NaBaAgPbSe4 (I-4) by SevenNet-0 (machine-learned potential) -> min. optical phonon freq. at Γ (imag. as negative) 42.79 1/cm
Cs<sub>2</sub>ZnSi (Cmcm) by HISS -> bulk modulus K 14 GPa
gamma-InSe (R3m) by HSE06+D3(BJ) -> calculated lowest direct bandgap 1.152 eV; vs lab value: smallest direct gap 1.35 eV (rhombohedral)
Ba<sub>2</sub>SeS (P4/mmm) by revPBE0 -> max. Γ phonon freq. (computed cell) 174.6 1/cm
BiTeF (P3m1) by r2SCAN+D3(BJ) -> average volume per atom 24.9 Å^3/atom
Ti<sub>2</sub>Te<sub>5</sub>Se (Pm) by DFT (r2SCAN) -> calculated VBM–CBM gap 0.00 eV
Rb<sub>2</sub>AcLaSe<sub>4</sub> (P2/m) by SevenNet-l3i5 (machine-learned potential) -> min. optical phonon freq. at Γ (imag. as negative) 44.04 1/cm
SnGeSeTe (P21/m), -1% uniaxial strain along [010] by hybrid DFT (HSE06) (remark: doubtful: the step to a band edge, which was taken from another method's bands, may not hold here) -> calculated lowest direct bandgap 0.888 eV